[PBEsol] clean TaC(100) surface with an adsorbed Rh_6 cluster, best structure from the search, no reaction with the substrate (remark: the same calculation in r2SCAN+rVV10 missed its lab check; a larger cell may hold a lower, longer shape): binding energy per atom against isolated adatoms (positive if bound) = 0.56 eV, energy to detach one atom as an isolated adatom = 0.77 eV, energy per atom relative to the bulk metal = 0.52 eV, binding energy per atom against free atoms (positive if bound) = 6.15 eV, energy to split into adsorbed clusters of 4 and 2 atoms = 0.84 eV, energy to split into adsorbed clusters of 3 and 3 atoms = 0.68 eV
[r²SCAN+rVV10] clean TiN(100) surface with an adsorbed Ir_3 cluster, best structure from the search, no reaction with the substrate (remark: this method missed its lab check): binding energy per atom against isolated adatoms (positive if bound) = 0.81 eV, energy to detach one atom as an isolated adatom = 1.46 eV, energy per atom relative to the bulk metal = 2.10 eV, binding energy per atom against free atoms (positive if bound) = 5.48 eV
[rev-vdW-DF2] Cu_4 cluster on monolayer WSe₂, best structure from the search, no reaction with the substrate (remark: the same calculation in r2SCAN+rVV10 missed its lab check): binding energy per atom against isolated adatoms (positive if bound) = 0.95 eV, energy to detach one atom as an isolated adatom = 1.53 eV, energy per atom relative to the bulk metal = 1.63 eV, binding energy per atom against free atoms (positive if bound) = 1.96 eV, energy to split into adsorbed clusters of 2 and 2 atoms = 1.28 eV
[rev-vdW-DF2] a 3-atom Co cluster on Si(100)-(2×1), with one F on each dimer atom, lowest form found, including any reaction with the surface (remark: the same calculation in r2SCAN+rVV10 missed its lab check; an atom lies within the surface; it reacts with the surface, and a lower structure may well be missing): binding energy per atom against isolated adatoms (positive if bound) = -0.18 eV, energy per atom relative to the bulk metal = 1.14 eV, binding energy per atom against free atoms (positive if bound) = 4.03 eV
[r²SCAN+rVV10] a 4-atom Pt cluster on Mo(110), lowest form found, unreacted with the surface (remark: this method missed its lab check): binding energy per atom against isolated adatoms (positive if bound) = 0.15 eV, energy to detach one atom as an isolated adatom = 0.27 eV, energy per atom relative to the bulk metal = -0.71 eV, binding energy per atom against free atoms (positive if bound) = 6.82 eV, energy to split into adsorbed clusters of 2 and 2 atoms = 0.46 eV
[r²SCAN+rVV10] a 2-atom Ru cluster on bare WC(0001), ending in W, lowest form found, unreacted with the surface (remark: this method missed its lab check): binding energy per atom against isolated adatoms (positive if bound) = 0.11 eV, energy to detach one atom as an isolated adatom = 0.22 eV, energy per atom relative to the bulk metal = 0.59 eV, binding energy per atom against free atoms (positive if bound) = 6.08 eV
[RPBE] iridium cluster containing 6 atoms, supported on silver(111), best structure from the search, no reaction with the substrate (remark: the same calculation in r2SCAN+rVV10 missed its lab check): binding energy per atom against isolated adatoms (positive if bound) = 2.07 eV, energy per atom relative to the bulk metal = 1.87 eV, binding energy per atom against free atoms (positive if bound) = 4.66 eV, energy to split into adsorbed clusters of 4 and 2 atoms = 3.29 eV, energy to split into adsorbed clusters of 3 and 3 atoms = 4.00 eV
[rev-vdW-DF2] Ti_3 on clean α-Al₂O₃(0001), best structure from the search, no reaction with the substrate (remark: the same calculation in r2SCAN+rVV10 missed its lab check): binding energy per atom against isolated adatoms (positive if bound) = 0.71 eV, energy to detach one atom as an isolated adatom = 1.21 eV, energy per atom relative to the bulk metal = 1.19 eV, binding energy per atom against free atoms (positive if bound) = 4.20 eV
[PBEsol] gold cluster containing 5 atoms, supported on iridium(111), best structure from the search, no reaction with the substrate (remark: the same calculation in r2SCAN+rVV10 missed its lab check): binding energy per atom against isolated adatoms (positive if bound) = 0.24 eV, energy per atom relative to the bulk metal = 0.13 eV, binding energy per atom against free atoms (positive if bound) = 3.60 eV, energy to split into adsorbed clusters of 3 and 2 atoms = 0.58 eV
[HSE06+D3(BJ)//r²SCAN+rVV10] adsorbed Cu2 cluster on an α-cristobalite SiO₂(101) slab with areal densities of 2.4 nm⁻² for OSi(CH3)3 and 2.4 nm⁻² for OH, best structure from the search, no reaction with the substrate (remark: the same calculation in r2SCAN+rVV10 missed its lab check; an atom lies within the surface; may include a change of the surface itself): binding energy per atom against isolated adatoms (positive if bound) = 1.12 eV, energy to detach one atom as an isolated adatom = 2.23 eV
[r²SCAN+rVV10] Ag_5 cluster on graphene, best structure from the search, no reaction with the substrate (remark: this method missed its lab check; the program warned about an electronic state): binding energy per atom against isolated adatoms (positive if bound) = 1.30 eV, energy to detach one atom as an isolated adatom = 1.74 eV, energy per atom relative to the bulk metal = 1.59 eV, binding energy per atom against free atoms (positive if bound) = 1.58 eV, energy to split into adsorbed clusters of 3 and 2 atoms = 1.71 eV
[r²SCAN+rVV10] clean ZrN(100) surface with an adsorbed Ti_5 cluster, best structure from the search, no reaction with the substrate (remark: this method missed its lab check): binding energy per atom against isolated adatoms (positive if bound) = 0.96 eV, energy to detach one atom as an isolated adatom = 0.87 eV, energy per atom relative to the bulk metal = 0.76 eV, binding energy per atom against free atoms (positive if bound) = 4.12 eV, energy to split into adsorbed clusters of 3 and 2 atoms = 1.77 eV
[r²SCAN+rVV10] ruthenium cluster containing 5 atoms, supported on tantalum(110), best structure from the search, no reaction with the substrate (remark: this method missed its lab check): binding energy per atom against isolated adatoms (positive if bound) = -0.13 eV, energy to detach one atom as an isolated adatom = -0.16 eV, energy per atom relative to the bulk metal = -0.11 eV, binding energy per atom against free atoms (positive if bound) = 6.78 eV, energy to split into adsorbed clusters of 3 and 2 atoms = 0.03 eV
[r²SCAN+rVV10] a 2-atom Al cluster on bare cubic TaN(100), distorted, lowest form found, unreacted with the surface (remark: this method missed its lab check; the program warned about an electronic state; the slab's magnetism may be an artefact; a soft, vacancy-free slab, unlike the real crystal): binding energy per atom against isolated adatoms (positive if bound) = 0.12 eV, energy to detach one atom as an isolated adatom = 0.24 eV, energy per atom relative to the bulk metal = 0.24 eV, binding energy per atom against free atoms (positive if bound) = 3.50 eV
[HSE06+D3(BJ)//r²SCAN+rVV10] clean MgO(100) surface with an adsorbed Al_6 cluster, best structure from the search, no reaction with the substrate (remark: the same calculation in r2SCAN+rVV10 missed its lab check): binding energy per atom against isolated adatoms (positive if bound) = 1.21 eV, binding energy per atom against free atoms (positive if bound) = 2.73 eV, energy to split into adsorbed clusters of 4 and 2 atoms = 1.22 eV
[r²SCAN+rVV10] aluminum cluster containing 2 atoms, supported on tungsten(110), best structure from the search, no reaction with the substrate (remark: this method missed its lab check): binding energy per atom against isolated adatoms (positive if bound) = 0.18 eV, energy to detach one atom as an isolated adatom = 0.36 eV, energy per atom relative to the bulk metal = -0.73 eV, binding energy per atom against free atoms (positive if bound) = 4.46 eV
[r²SCAN+rVV10] iridium cluster containing 5 atoms, supported on platinum(111), best structure from the search, no reaction with the substrate (remark: this method missed its lab check; includes a change of the slab's own moment; the program warned about an electronic state): binding energy per atom against isolated adatoms (positive if bound) = 1.02 eV, energy to detach one atom as an isolated adatom = 1.52 eV, energy per atom relative to the bulk metal = 1.52 eV, binding energy per atom against free atoms (positive if bound) = 6.06 eV, energy to split into adsorbed clusters of 3 and 2 atoms = 1.95 eV
[PBEsol] iridium cluster containing 6 atoms, supported on titanium(0001), best structure from the search, no reaction with the substrate (remark: the same calculation in r2SCAN+rVV10 missed its lab check; includes a change of the slab's own moment; the program warned about an electronic state; the slab's magnetism may be an artefact): binding energy per atom against isolated adatoms (positive if bound) = -0.06 eV
[PBEsol] Pd_4 cluster on Ru(0001) with a 1/4 ML (2×2) O overlayer in hcp hollow sites, best structure from the search, no reaction with the substrate (remark: the same calculation in r2SCAN+rVV10 missed its lab check; a larger cell may hold a lower, longer shape; rests on an intact structure that is metastable against reacting with the surface): binding energy per atom against isolated adatoms (positive if bound) = 0.21 eV, energy to detach one atom as an isolated adatom = 0.26 eV, energy per atom relative to the bulk metal = 0.57 eV, binding energy per atom against free atoms (positive if bound) = 3.88 eV, energy to split into adsorbed clusters of 2 and 2 atoms = 0.59 eV
[RPBE] molybdenum cluster containing 3 atoms, supported on copper(111), best structure from the search, no reaction with the substrate (remark: the same calculation in r2SCAN+rVV10 missed its lab check): binding energy per atom against isolated adatoms (positive if bound) = 1.60 eV, energy to detach one atom as an isolated adatom = 2.13 eV, energy per atom relative to the bulk metal = 2.01 eV, binding energy per atom against free atoms (positive if bound) = 3.64 eV
[r²SCAN+rVV10] Al_6 cluster on monolayer WS₂, best structure from the search, no reaction with the substrate (remark: this method missed its lab check; a larger cell may hold a lower, longer shape): binding energy per atom against isolated adatoms (positive if bound) = 1.22 eV, energy to detach one atom as an isolated adatom = 2.18 eV, energy per atom relative to the bulk metal = 1.42 eV, binding energy per atom against free atoms (positive if bound) = 2.32 eV, energy to split into adsorbed clusters of 4 and 2 atoms = 2.77 eV, energy to split into adsorbed clusters of 3 and 3 atoms = 3.26 eV
[HSE06+D3(BJ)//r²SCAN+rVV10] clean GaN(101̄0) surface with an adsorbed Ni_4 cluster, best structure from the search, no reaction with the substrate (remark: the same calculation in r2SCAN+rVV10 missed its lab check): binding energy per atom against isolated adatoms (positive if bound) = 0.54 eV, binding energy per atom against free atoms (positive if bound) = 3.01 eV, energy to split into adsorbed clusters of 2 and 2 atoms = 0.32 eV
[r²SCAN+rVV10] In_4 cluster on the clean m-HfO₂(1̄11) surface, best structure from the search, no reaction with the substrate (remark: this method missed its lab check): binding energy per atom against isolated adatoms (positive if bound) = 0.46 eV, energy to detach one atom as an isolated adatom = 0.61 eV, binding energy per atom against free atoms (positive if bound) = 2.00 eV, energy to split into adsorbed clusters of 2 and 2 atoms = 0.94 eV
[rev-vdW-DF2] Cu_5 adsorbed on pristine β-Si₃N₄(0001), best structure from the search, no reaction with the substrate (remark: the same calculation in r2SCAN+rVV10 missed its lab check; the program warned about an electronic state; the surface is metastable, as it has a lower form): binding energy per atom against isolated adatoms (positive if bound) = 0.30 eV, energy to detach one atom as an isolated adatom = 0.42 eV, energy per atom relative to the bulk metal = 0.18 eV, binding energy per atom against free atoms (positive if bound) = 3.42 eV, energy to split into adsorbed clusters of 3 and 2 atoms = 0.60 eV
[rev-vdW-DF2] Cu_5/h-BN monolayer, best structure from the search, no reaction with the substrate (remark: the same calculation in r2SCAN+rVV10 missed its lab check): binding energy per atom against isolated adatoms (positive if bound) = 1.51 eV, energy to detach one atom as an isolated adatom = 1.83 eV, energy per atom relative to the bulk metal = 1.73 eV, binding energy per atom against free atoms (positive if bound) = 1.87 eV, energy to split into adsorbed clusters of 3 and 2 atoms = 1.71 eV
[HSE06+D3(BJ)//r²SCAN+rVV10] ZnO(101̄0)-supported Au_2 (clean surface, wurtzite phase), best structure from the search, no reaction with the substrate (remark: the same calculation in r2SCAN+rVV10 missed its lab check): binding energy per atom against isolated adatoms (positive if bound) = 0.91 eV, energy to detach one atom as an isolated adatom = 1.82 eV, binding energy per atom against free atoms (positive if bound) = 2.33 eV
[PBEsol] Mo_5 cluster supported on bare rutile TiO₂(110), best structure from the search, no reaction with the substrate (remark: the same calculation in r2SCAN+rVV10 missed its lab check; depends on the slab's thickness): binding energy per atom against isolated adatoms (positive if bound) = 2.03 eV, energy to detach one atom as an isolated adatom = 3.07 eV, energy per atom relative to the bulk metal = 1.92 eV, binding energy per atom against free atoms (positive if bound) = 5.20 eV, energy to split into adsorbed clusters of 3 and 2 atoms = 3.99 eV
[RPBE] platinum cluster containing 5 atoms, supported on aluminum(111), best structure from the search, no reaction with the substrate (remark: the same calculation in r2SCAN+rVV10 missed its lab check; a larger cell may hold a lower, longer shape; rests on an intact structure that is metastable against reacting with the surface): binding energy per atom against isolated adatoms (positive if bound) = 0.00 eV, energy per atom relative to the bulk metal = -0.81 eV, binding energy per atom against free atoms (positive if bound) = 5.64 eV, energy to split into adsorbed clusters of 3 and 2 atoms = -0.21 eV
[r²SCAN+rVV10] copper cluster containing 4 atoms, supported on cobalt(0001), best structure from the search, no reaction with the substrate (remark: this method missed its lab check): binding energy per atom against isolated adatoms (positive if bound) = 0.29 eV, energy to detach one atom as an isolated adatom = 0.43 eV, energy per atom relative to the bulk metal = 0.47 eV, binding energy per atom against free atoms (positive if bound) = 3.66 eV, energy to split into adsorbed clusters of 2 and 2 atoms = 0.70 eV